Within DFT-PBE, Si substituting for As in zinc blende AlAs (F-43m, cubic) (site fraction 1/27) (remark: doubtful) is found to have a M_tot per cell of 0.231 Bohr magnetons and a maximum local spin moment of 0.024 Bohr magnetons. HgZnSeTe (P3m1) was studied in Stillinger-Weber (force field), where its cell volume per atom equals 28.2 Å³/atom. Cd substituting for Al in Ba2AlTaO6 (P4/mmm, tetragonal) (site fraction 1/4) was studied in PET-OMat-S (machine-learned potential), where its substitution energy equals 4.57 eV. Ga substituting for Mg in AlB2-type MgB2 (site fraction 1/8) was studied in DFT (r2SCAN) (remark: doubtful: it includes the strain energy of another functional's geometry), where its substitution energy equals 1.47 eV. Within DFT (LDA), the RhAl3(110) surface (P4/mmm, tetragonal) (10.1 Å thin film) is found to have a work function φ of 4.69 eV. Mg4H2O5 (P-3m1, trigonal) was studied in SevenNet-0+D3(BJ) (machine-learned potential), where its E_f equals -2.39 eV atom⁻¹. the CrPd3Co2O6(010) surface (C2/m, monoclinic) (4.3 Å thin film) was studied in DFT-PBEsol, where its near-EF spin polarization equals -17.02 % and its maximum local spin moment equals 1.881 Bohr magnetons. Within revPBE, LiScSe2 (R3m, rhombohedral) is found to have a theoretical electronic band gap of 1.68 eV. the TiNbCN(110) surface (P4/mmm, tetragonal) (8.8 Å thin film) was studied in PET-MAD-S 1.6 (machine-learned potential), where its γ_surf equals 1.35 J m-2. Within DFT-PBE, neutral Si on the Ge site (site 2 of 4) in SnSi3Ge4 (Cm, monoclinic) (periodic cell with 32 atoms) is found to have a mean outward displacement of first-shell atoms from the defect site of -0.039 Å and a largest displacement of a host atom of 0.048 Å. BaSrTi2O6 (R3m, rhombohedral) was studied in DFT-PBEsol, where its mean electronic dielectric constant ε∞ equals 6.174, its mean long-wavelength refractive index equals 2.485 and its optical anisotropy Δn (ne − no) equals -0.051. Experimentally, Ba0.5Sr0.5TiO3 (alloy, Pm-3m) has an electronic permittivity of 5.72 (298 K, square of refractive index, film deposited at 40% OMR, refractive index squared) and a refractive index of 1.97 (film, at 800 nm). Within optB88-vdW, Zn substituting for Al (site 2 of 2) in Al5GaN6 (P31m, trigonal) (6.67% Zn doping) is found to have a theoretical largest gap near EF of 3.720 eV and a theoretical E_LUMO − E_HOMO of 0.000 eV.